HSE06 hybrid DFT run on rutile SnO2 [P42/mnm], N on O's site next to N on O's site, charge 0, spin 1, about C2h symmetry, nucleus: Sn with 5 O at 2.04 to 2.08 Å and 1 N at 2.11 Å, 2.11 Å from the atom with the most spin, mean of 4 alike (remark: the isotropic part lacks core polarization) finished: principal ¹¹⁹Sn hyperfine value (smallest in size) = 171 MHz, principal ¹¹⁹Sn hyperfine value (middle in size) = 171 MHz, principal ¹¹⁹Sn hyperfine value (largest in size) = 186 MHz